First-principles data

r²SCAN + Boltzmann transport gives delta-AuSn (space group P63/mmc) (remark: this method missed its lab check) an electron-phonon resistivity at 673 K along [100] of 24.6 μΩ·cm, a phonon-limited electrical resistivity along c at 673 K of 33.9 μΩ·cm and a direction-averaged phonon-limited resistivity at 673 K of 27.1 μΩ·cm.